First-principles data

Formula	Case	Theory	Remark	BE(Mo 3d5/2) relative to the Fermi edge with single-line experimental calibration [eV]	Mo 3d5/2 binding energy shift relative to the substrate peak [eV]	Initial-state contribution to the Mo 3d5/2 core-level shift relative to the substrate peak [eV]	Final-state contribution to the Mo 3d5/2 core-level shift relative to the substrate peak [eV]
clean Mo(110) surface	surface Mo atom (bonded to 2 H and 10 Mo; level with the adsorbate-free surface's top heavy atom) beside the adsorbed product of the step H2 → H* + H* (H2 dissociates at a bond to H), at a coverage of 0.89/nm²	r²SCAN ΔSCF on r²SCAN+rVV10 geometries	the product may have lower forms	227.80	-0.09	-0.02	-0.07